## V_N defect in the interface region of Al2O3 on Al0.25Ga0.75N(0001), 6.1 Å into the Al0.25Ga0.75N from interface 2, the N face, (000-1), of Al0.25Ga0.75N against Al2O3, at a site bonded to 1 Al + 3 Ga
r2SCAN results
remark: one site in one model; a metastable level in HSE06; the same calculation in HSE06 missed its lab check
transition level above valence band of Al0.25Ga0.75N (+3/+2): 0.01 eV
transition level above valence band of Al0.25Ga0.75N (+2/+1): 0.02 eV

## interstitial H near the interface of Si3N4 on the polar faces of Al0.25Ga0.75N, 1.4 Å into the amorphous Si3N4 from interface 1, the metal face, (0001), of Al0.25Ga0.75N against Si3N4, bonded to 1 N at charge +1, bonded to 1 Si at charge -1
TASK results
remark: one site in one model; the defect moves or rebonds away from this site; the same calculation in HSE06 missed its lab check
transition level above valence band of Al0.25Ga0.75N (+1/-1): 2.55 eV